Task: estimate the r2SCAN result for Cd3NaO6Sb (space group R-3c, No. 167).
Answer: E_form -1.42 eV/atom

Task: estimate the r2SCAN result for LuPtSi (space group Pnma, No. 62).
Answer: E_form -1.27 eV/atom

Task: estimate the r2SCAN result for CSiTh2 (space group R-3m, No. 166).
Answer: E_form -0.46 eV/atom

Task: estimate the HSE06+D3 result for perovskite H3KMg.
Answer: E_form -0.38 eV/atom